{"compound": "SnGe6Se2S3Te2", "space_group": "Imm2", "method": "BLYP", "remark": "doubtful: it includes the strain energy of another functional's geometry", "E_f [eV per atom]": -0.16}
{"compound": "Ta2SnO6", "space_group": "C2/m, No. 12", "method": "r²SCAN+rVV10", "E_f [eV per atom]": -2.67}
{"compound": "Ir7NiSn2Ge2", "space_group": "Cm, No. 8", "method": "DFT (LDA)", "remark": "doubtful: it includes the strain energy of another functional's geometry", "E_f [eV per atom]": 0.00}
{"compound": "MnAuZn6", "space_group": "P4/mmm, No. 123", "method": "hybrid DFT (HSE06)", "E_f [eV per atom]": -0.09}
{"compound": "CoPt4", "space_group": "I4/m, No. 87", "method": "PET-OMat-S (machine-learned potential)", "E_f [eV per atom]": -0.04}
{"compound": "Li2OsCl6", "space_group": "R-3", "method": "DFT (r2SCAN)", "remark": "doubtful: it includes the strain energy of another functional's geometry", "E_f [eV per atom]": -1.27}
{"compound": "NbMo3Co4Si4", "space_group": "Pm, No. 6", "method": "hybrid DFT (HSE06)", "E_f [eV per atom]": -0.38}
{"compound": "Sn2As2Te5", "space_group": "P-3m1", "method": "DFT (LDA)", "E_f [eV per atom]": -0.12}
{"compound": "Ti6AlAs2", "space_group": "P-62m, No. 189", "method": "DFT (PBEsol)", "E_f [eV per atom]": -0.67}
{"compound": "In3GaP2Sb2", "space_group": "R3m, No. 160", "method": "hybrid DFT (HSE06)", "remark": "doubtful: it includes the strain energy of another functional's geometry", "E_f [eV per atom]": -0.25}
{"compound": "Zn4SSe2Te", "space_group": "R3m, No. 160", "method": "rev-vdW-DF2", "remark": "doubtful: it includes the strain energy of another functional's geometry", "E_f [eV per atom]": -0.62}
{"compound": "GaGe2Bi", "space_group": "I-42d, No. 122", "method": "DFT (r2SCAN)", "E_f [eV per atom]": 0.09}
{"compound": "YClBr2", "space_group": "C2/m", "system": "sheet, 1 layer", "method": "rVV10", "E_f [eV per atom]": -2.23}
{"compound": "RhCo2NiAl4", "space_group": "R-3m", "method": "DFT (r2SCAN)", "E_f [eV per atom]": -0.72}
{"compound": "MgLaPd", "space_group": "P-62m", "method": "r²SCAN+SOC", "remark": "doubtful: it includes the strain energy of another functional's geometry", "E_f [eV per atom]": -0.66}
{"compound": "CaPb4TeSe4", "space_group": "I4/m, No. 87", "method": "DFT (PBEsol)", "E_f [eV per atom]": -0.78}
{"compound": "Bi2PbSnO6", "space_group": "R3", "method": "vdW-DF", "E_f [eV per atom]": -1.31}
{"compound": "Zr3Ga5", "space_group": "Cmcm, No. 63", "method": "DFT (r2SCAN)", "E_f [eV per atom]": -0.68}
{"compound": "CdHg4Se3S2", "space_group": "P1, No. 1", "method": "BEEF-vdW", "E_f [eV per atom]": -0.18}
{"compound": "BiGaO3", "space_group": "Pnma", "method": "PBEsol+D3(BJ)", "remark": "doubtful: it includes the strain energy of another functional's geometry", "E_f [eV per atom]": -1.69}
{"compound": "Zr2IClBr4", "space_group": "Amm2, No. 38", "method": "vdW-DF2", "E_f [eV per atom]": -1.76}
{"compound": "Hf5NbB4", "space_group": "P4/m, No. 83", "method": "DFT (r2SCAN)", "E_f [eV per atom]": -0.53}
{"compound": "VFeCo4B8", "space_group": "C2/m, No. 12", "method": "DFT (r2SCAN)", "E_f [eV per atom]": -0.34}
{"compound": "ordered W0.2Mo0.8Se2", "space_group": "Cm, No. 8", "system": "nanosheet, 1 layer", "method": "HSE06+D3(BJ)", "remark": "doubtful: it includes the strain energy of another functional's geometry", "E_f [eV per atom]": -0.56}
{"compound": "Mn4Co8PbSb3", "space_group": "Pm-3m", "method": "SevenNet-0 (machine-learned potential)", "E_f [eV per atom]": -0.03}
{"compound": "Sr3Ca3As4P2", "space_group": "P-62m, No. 189", "method": "DFT (r2SCAN)", "E_f [eV per atom]": -1.27}
{"compound": "TiHf2PtSe8", "space_group": "P2/m, No. 10", "method": "r²SCAN+D3(BJ)", "E_f [eV per atom]": -1.16}
{"compound": "Li2SiGe3As6", "space_group": "P1, No. 1", "method": "DFT (PBEsol)", "E_f [eV per atom]": -0.13}
{"compound": "RuSn2", "space_group": "I4/mcm, No. 140", "method": "r²SCAN+SOC", "E_f [eV per atom]": -0.09}
{"compound": "Pd6InBi2", "space_group": "P-62m, No. 189", "method": "DFT (r2SCAN)", "E_f [eV per atom]": -0.33}
{"compound": "Ag2AuSn", "space_group": "Cmcm, No. 63", "method": "hybrid DFT (HSE06)", "E_f [eV per atom]": -0.01}
{"compound": "OsHCl6", "space_group": "C2/m, No. 12", "method": "r²SCAN+D3(BJ)", "E_f [eV per atom]": -0.60}